Task: estimate the r2SCAN result for LaMo₂O₈Tl in I4̄, #82.
Answer: maximum zone-center phonon frequency without the nonanalytic correction 896 1/cm, wavenumber of the most intense Raman band in the 120–400 cm⁻¹ region 315 1/cm, scattering efficiency S of the strongest band at Raman shifts from 120 to 400 cm⁻¹ 358.1 10⁻⁹ per cm and steradian, Raman efficiency summed over all non-longitudinal modes between 120 and 400 cm⁻¹ 1350.7 10⁻⁹ per cm and steradian and integrated intensity of the strongest Raman peak between 120 and 400 cm⁻¹ relative to the whole spectrum 12 %

Q: What does r2SCAN+rVV10 give for NaCaI3 in Pnma?
A: The electron density-of-states effective mass is 1.24 m_0, the smallest principal value of the conduction-band effective mass tensor is 0.67 m_0, the heaviest principal electron mass is 1.26 m_0, the energy separation to the next conduction band at the CBM is 0.00 eV, the density of states effective mass of holes m_dh is 1.69 m_0 and the lowest hole effective mass in any crystal direction is 0.56 m_0.

Q: What does r2SCAN+rVV10 give for tetragonal molybdenum disilicide?
A: The enthalpy of formation is -0.50 eV atom⁻¹.
In experiments on it, the formation enthalpy is -132 kJ/mol.

Task: estimate the HSE06 result for tungsten(VI) oxide (WO₃) in Cmcm, #63.
Answer: calculated bandgap energy 2.76 eV
When WO3 (P21/c) is measured, the band gap is 2.72 eV.

Task: estimate the r2SCAN result for marcasite-type FeP2 in Pnnm (temperature: 600, doping: 21).
Answer: calculated bandgap including spin-orbit coupling (negative if the bands overlap) 0.66 eV

Task: estimate the HSE06 result for IO₄PbRe in R3, #146.
Answer: calculated min. direct gap 3.38 eV

Task: estimate the PBEsol, from the Fermi surface result for TiNi3P2 in Pmn21.
Answer: directionally averaged Drude plasma energy 2.84 eV

Q: What does r2SCAN give for LaRh2B2C in I4/mmm?
A: The net spin moment is 0.00 μB per atom.

Q: What does r2SCAN give for As₂Be₄KSi in P4/mmm, #123?
A: The net spin moment is 0.00 μB per atom.

Q: What does optB86b-vdW give for Bi₂Ca₄Cl₂Te₃ in P3̄m1, #164?
A: The mass density is 4.81 g/cc and the ΔE vs. competing phases is 56 meV/atom.

Q: What does r2SCAN give for BeNb₂ in I4/mcm, #140?
A: The enthalpy of formation is -0.11 eV atom⁻¹.

Task: estimate the r2SCAN+rVV10 result for BaCl₆LaTl in P6̄, #174.
Answer: enthalpy of formation -2.58 eV atom⁻¹